First-principles data

| compound | symmetry | system | theory | remark | result | experimental value |
|---|---|---|---|---|---|---|
| LuSeF | P4/nmm | temperature: 300 | Boltzmann equation in PET-MAD, on a structure that the potential relaxed and DFT didn't | - | mean lattice thermal conductivity at 300 K by the Boltzmann equation in a learned potential 2.52 W/(m K); lattice thermal conductivity in its best direction at 300 K by the Boltzmann equation in a learned potential 3.26 W/(m K); lattice thermal conductivity in its worst direction at 300 K by the Boltzmann equation in a learned potential 1.04 W/(m K); ratio of the best direction's lattice thermal conductivity to the worst's at 300 K by the Boltzmann equation in a learned potential 3.12; mean lattice thermal conductivity with one isotope of each element at 300 K by the Boltzmann equation in a learned potential 2.54 W/(m K); mean width of the phonons, as a share of their frequency, at 300 K by the Boltzmann equation in a learned potential 3.6 % | - |
| Ta2BS2 | P-3m1 | - | r²SCAN | - | magnetic moment 0.0 μB/atom | - |
| NaZnAs | P4/nmm | - | r²SCAN | - | formation energy -0.5 eV/atom | - |
| Bi₂NiTiO₆ | P2₁/c | - | r2SCAN+U | - | density 8.59 g/cm³ | - |
| RbZnP | P4/nmm | - | r2SCAN+rVV10 | - | hole mass in the heaviest direction 8.51 mₑ; holes' distance to the next band at their edge 0.00 eV; electrons' least distance to the next band, among the states near their edge 0.99 eV; holes' least distance to the next band, among the states near their edge 0.00 eV; distance from the electrons' edge to the other spin's 0.00 eV; distance from the holes' edge to the other spin's 0.00 eV | - |
| alpha-SnS | - | - | r2SCAN+rVV10 | - | density-of-states mass of the electrons 0.46 mₑ; electron mass in the lightest direction 0.18 mₑ; electron mass in the heaviest direction 0.55 mₑ; electrons' distance to the next band at their edge 0.96 eV; density-of-states mass of the holes 1.13 mₑ; hole mass in the lightest direction 0.32 mₑ | electron mass = 0.45 m_e (orthorhombic, density-of-states), hole mass = 0.95 m_e (orthorhombic, density-of-states) |
| LiSbTe₂ | R3̄m | - | r2SCAN+rVV10 | - | static dielectric constant 234 | - |
| TeBr₂Cl₂ | C2/c | - | r2SCAN+rVV10 with independent particles and HSE06's gap, at 589 nm | - | birefringence at 589 nm, if that lies below the direct gap 0.157; refractive index at 589 nm, if that lies below the direct gap 2.34 | - |
| Cs₂PdSe₂ | Immm | - | PBEsol | - | strongest Raman line above 50 cm⁻¹ 192 cm⁻¹; scattering efficiency of the strongest Raman line above 50 cm⁻¹ 866.9 10⁻⁹ per cm and steradian; scattering efficiency of all the Raman lines above 50 cm⁻¹, longitudinal ones aside 2189.5 10⁻⁹ per cm and steradian; share of the strongest Raman line in the spectrum's area 40 %; highest vibration at Γ, without the longitudinal shift 232 cm⁻¹ | - |
| Ba₄AgPbP | P4/mmm | - | r²SCAN | - | magnetic moment 0.0 μB/atom | - |
| ZnSnAs2 | P-4m2 | - | r²SCAN | - | formation energy -0.3 eV/atom | ZnSnAs2 (I-42d): formation enthalpy = -58.6 kJ/mol |
| ReO₂I₂ | I4/mmm | - | r2SCAN+rVV10 | - | exfoliation energy 20.8 meV/Å² | - |
| Na₂Ca₅O₅ | I4/mmm | wavelength: 633, thickness: 10 | r²SCAN | - | least plasma energy over polarisations 0.10 eV; ratio of the second-greatest to the greatest of the three principal plasma energies 1; width of the clear window above the lowest plasmon 2.85 eV; reflectance at 633 nm 19 %; plasmonic quality −ε1/ε2 at 633 nm 0.38; lightness L* 40 | - |
| LiMgSBr | P4/nmm | - | r²SCAN | - | computed least direct gap 4.62 eV | - |
| Zn₂PbAs₂ | P3̄m1 | - | r²SCAN | - | magnetic moment 0.0 μB/atom | - |
| BaLaFeO₄ | I4mm | - | r²SCAN | or more | hole mass in the heaviest direction 50 mₑ | - |
| LuBO3 | R3 | - | r²SCAN | - | static dielectric constant 9 | - |
| SrPbGeSe₄ | Ama2 | - | r2SCAN+rVV10 | - | computed band gap 1.8 eV | - |
| CeNiAsN | P4/nmm | - | r²SCAN | - | phonon-limited resistivity at 300 K along the best direction in r2SCAN 38.81 μΩ cm | - |
| TcPtB | P3̄m1 | - | PBEsol | - | formation energy -0.3 eV/atom | - |
| BiGaO₃ | Cm | - | DD-r2SCANH with spin-orbit coupling | - | excess of the least direct gap over the band gap by DD-r2SCANH 0.75 eV | - |
| ordered Na₀.₅Li₀.₅Pd | P6̄m2 | - | r²SCAN | - | formation energy -0.2 eV/atom | - |
| ScCu₂Si₂ | I4/mmm | - | r²SCAN | - | magnetic moment 0.0 μB/atom | - |
| NaLu₂CuO₄ | P3̄m1 | - | r²SCAN | - | formation energy -2.8 eV/atom | - |